PET-OMat-S (machine-learned potential) predicts that B2 MgLa (Pm-3m) has a G_Hill of 14.84 GPa, an aggregate Young's modulus Y (VRH) of 38.63 GPa, a single-crystal elastic constant C11 of 38.18 GPa, a single-crystal elastic constant C12 of 29.63 GPa, a single-crystal elastic constant C44 of 31.80 GPa and a VRH Poisson's ratio of 0.302.